DFT results

LDA predicts that a bilayer of SnSSe (S-Sn-Se from the bottom) on GaSe midway between AbbA BaC and AbbA CbA stacking (stacking sequence read from the bottom up, capital letters denote anions, lattice-matched by strain) (remark: not checked against measurements) has an energy relative to AbbA BaC stacking of 15.03 meV per unit cell, an interlayer spacing between the facing atomic planes of 3.046 Å and an electrostatic potential step (vacuum above minus below) of 154.8 mV. rev-vdW-DF2 gives the band of the wag of NH2 bonded to two Mo (mixed with the twist of NH2 bonded to two Mo; the higher in wavenumber of 2 such; one mode per cell) at the reacting site after the step N2H4 → NH2* + NH2* (N2H4 dissociates at its N-N bond) on bare Mo(110) (1.1 nm² cell) (remark: such values missed their lab check in r2SCAN+rVV10; the product may have lower forms) a harmonic wavenumber of 743 cm-1. r2SCAN+rVV10 predicts that the reaction Nb-O + HBr → Nb-Br + H-O of one molecule with one Nb-O bond in Nb2O5 in the amorphous state (host alone without the guest molecule, one representative 1.91 Å bond in a 151° Nb–O–Nb linkage, with 5 O ligands on the Nb to be attacked and 2 Nb on the leaving O) (remark: a learned potential made the glass) has a Bader charge of the attacked Nb of 2.70 e and a Bader charge of the leaving O of -1.18 e. r2SCAN predicts that Cu on the Sc site at the coincidence interface between Al3Sc(111) and N-terminated TaN(0001) in the WC structure (0.87 nm² of interface per solute atom, surface cell ratio 1:4, relative rotation 0°, residual TaN strain -1.6% / -1.6%) (remark: this method missed its lab check; an idealized interface, with no sites tried inside the TaN; the conductor would break within itself first; the fracture surfaces are metastable) has a Rice-Wang change in the work of separation per solute atom (negative if embrittling) (solute on the TaN fracture surface) of 0.98 eV and a change in the work of separation per area (solute on the TaN fracture surface) of 0.18 J/m². rev-vdW-DF2//r2SCAN+rVV10 predicts that 4H-SiC(000-1), with one H on each top C atom, after replacing 12.2 H per nm² by Br (0.98 nm² cell) (remark: a rebuilt layer, which a real surface needn't reach; on the hexagonally stacked one of this polytype's two terraces; r2SCAN+rVV10 missed its lab check on level shifts) has a shift of the vacuum level from the unmodified surface (against the potential deep in the slab) of 2.15 eV. r2SCAN gives the O-N pair (O_P–N_P) in 3C-gallium(III) phosphide (charge -1, C1 symmetry, local vibrational mode: the 4th highest of 5) (remark: the cell may be too small) a share of the mode's kinetic energy (on the defect's N) of 0.83, a share of the mode's kinetic energy (on the defect's O) of 0.05 and an angle of the motion from a ⟨111⟩ direction (for the defect's N) of 17 degrees. PBEsol on HSE06 geometries predicts that W in an interstitial position (W_i) in α-gallium(III) nitride (charge +2, spin 1, about Cs symmetry, nucleus: Ga with 4 N at 1.91 to 2.00 Å, 2.86 Å from the atom with the most spin) (remark: the isotropic part lacks core polarization) has an isotropic ⁶⁹Ga hyperfine coupling a of 62.1 MHz and an axial ⁶⁹Ga hyperfine coupling b (A∥ = a + 2b) of 2.28 MHz. r2SCAN+rVV10 gives one N2 molecule in MgSiO3 in the amorphous state (at one cell's bottleneck, in a ring of 2 Mg, 4 Si and 6 O atoms, centred 1.88 Å from the nearest atom of the undisturbed glass, closest contact N to O 2.25 Å, at the transition state) (remark: a learned potential made the glass; a lower path may be missing) a harmonic wavenumber of the guest with the glass held still (highest mode) of 2390 cm-1, a harmonic wavenumber of the guest with the glass held still (2nd highest mode) of 480 cm-1, a harmonic wavenumber of the guest with the glass held still (3rd highest mode) of 380 cm-1, a harmonic wavenumber of the guest with the glass held still (4th highest mode) of 280 cm-1 and a harmonic wavenumber of the guest with the glass held still (5th highest mode) of 230 cm-1. r2SCAN with half a core hole gives an O atom (neighbours Zn at 1.99 Å (which has 4 O), In at 2.04 Å (4 O), In at 2.10 Å (5 O); 2.31 Å from the defect) at an O vacancy (charge +2; the missing O was bonded to 2 In, 1 Ga and 1 Zn; nearest metals In at 2.3 Å, Zn at 2.4 Å, In at 2.4 Å, Ga at 2.7 Å and Zn at 3.2 Å) in a-InGaZnO4 (cooling rate 3 K/ps) (remark: such values missed their lab check; a learned potential made the glass) a shift of the onset of the O K-edge absorption (relative to the same atom without the defect) of -0.89 eV and a shift of the centroid of the O K-edge absorption (relative to the same atom without the defect) of -0.27 eV. r2SCAN+rVV10 gives the reaction Si-O + H2 → Si-H + H-O of one molecule with one Si-O bond in amorphous SiO2 of ordinary density, built by bond switching (at one 1.6 Å bond picked as typical, with the attacked Si bonded to 4 O, and the leaving O to 2 Si at an angle of 147° to the bond, before the molecule comes) (remark: the glass is a bond-switching model) a Bader charge of the attacked Si of 3.27 e and a Bader charge of the leaving O of -1.63 e. HSE06 predicts that polar orthorhombic (Pca21) Hf0.5Zr0.5O2 with Eu on 12.5% of the cation sites and compensating vacancies on 3.12% of the O sites (stress-free, one quasi-random Hf14Zr14Eu4O62 cell, single domain, axis 1 the long one and 3 along the polarization as counted from fluorite) (remark: not checked against measurements) has a piezoelectric constant e33 of -0.63 C/m², a piezoelectric constant e31 of -0.49 C/m², a piezoelectric constant e32 of -1.07 C/m², a piezoelectric constant e15 of 0.11 C/m² and a piezoelectric constant e24 of 0.63 C/m². r2SCAN gives the Si-Si pair (Si_Hf–Si_Hf) in monoclinic hafnium dioxide (total spin moment of 0 μB in the -2 charge state and 1 μB in the -3 charge state, with a metastable structure in the -2 charge state) (remark: a lower electronic state was found; one charge is never the lowest (negative U); the pair isn't bound at some charges; one charge would lose its carrier to a band; such energies were too low in their lab check) a vertical photoionization energy (electron release from charge -3) of 1.78 eV. r2SCAN predicts that Ga2O3 [C2/m] (β-gallia-type structure, axes b < c < a, β = 104°, in compression along [001], other stresses relaxed) (remark: past the first instability in r2SCAN) has a stiffness of the softest long-wavelength acoustic wave (at 12% compressive strain) of -13.0 GPa, a stiffness of the softest long-wavelength acoustic wave (at 14% compressive strain) of -45.7 GPa, a stiffness of the softest long-wavelength acoustic wave (at 16% compressive strain) of -33.7 GPa and a stiffness of the softest long-wavelength acoustic wave (at 24% compressive strain) of -244.8 GPa. rev-vdW-DF2 predicts that solid Se2Cl2 (molecular crystal, space group P21/c, 4 formula units per primitive cell) (remark: this method missed its lab check on differences between like compounds; melting and decomposition are ignored; the crystal's bond lengths may be wrong, to judge by measurements; this functional's sublimation energies depend on the pseudopotentials) has a log10 of the vapor pressure in Pa (-25 °C) of -0.6, a log10 of the vapor pressure in Pa (25 °C) of 2.0, a log10 of the vapor pressure in Pa (75 °C) of 3.7 and a sublimation temperature at a vapor pressure of 1 Torr of 302 K. HSE06 predicts that Sc on Al's site next to interstitial N in wurtzite AlN [P63mc] (charge +2, spin 1/2, about Cs symmetry, nucleus: Al with 4 N at 1.85 to 1.95 Å, 4.49 Å from the atom with the most spin, mean of 2 alike) has a quadrupole coupling eQVzz/h of ²⁷Al of -6.91 MHz, a field-gradient asymmetry η of 0.85, a net spin on the atom (in its Voronoi cell) of 0.002 electrons, a net p spin on the atom (in its PAW sphere) of 0.001 electrons and a net d spin on the atom (in its PAW sphere) of 0.001 electrons. ωB97M-V//ωB97X-D3(BJ) predicts that gaseous MgCl(NiPr2) (name: chloro(diisopropylamido)magnesium) (remark: not checked against measurements) has a vertical ionization energy of 7.55 eV, an adiabatic ionization energy of 7.31 eV, an adiabatic electron affinity of 0.41 eV and an anion vertical detachment energy of 1.34 eV.